## non-crystalline In–Ga–Zn oxide with [In]:[Ga]:[Zn] = 2:1:2, O atom (neighbours Ga at 1.91 Å (which has 3 O), Ga at 1.92 Å (4 O), Zn at 2.05 Å (6 O), Zn at 2.06 Å (4 O); 3.07 Å from the defect) at an O vacancy holding one H (charge 0; as H on metal; the missing O was bonded to 3 In and 1 Ga; nearest metals Ga at 1.8 Å, In at 2.4 Å, In at 2.5 Å, In at 2.6 Å and Ga at 3.4 Å)
DFT-r2SCAN results
remark: a learned potential made the glass; it may ionize in a larger cell; this form is never the stable one in HSE06
s contribution to the local spin moment in the PAW sphere: 0.005 electrons
p-electron spin moment of the atom within its PAW sphere: 0.044 electrons

## non-crystalline In–Ga–Zn oxide with [In]:[Ga]:[Zn] = 3:1:2, H atom (neighbours Zn at 1.92 Å (which has 5 O), In at 1.97 Å (4 O); nearest O at 2.37 and 2.57 Å) with the most spin in its sphere at interstitial H (charge 0; as H on metal; nearest metals Zn at 1.9 Å, In at 2.0 Å, Ga at 2.6 Å, In at 2.9 Å and Zn at 3.0 Å)
DFT-r2SCAN results
remark: a learned potential made the glass; the structure isn't a minimum in HSE06; this form is never the stable one in HSE06
s contribution to the local spin moment in the PAW sphere: 0.171 electrons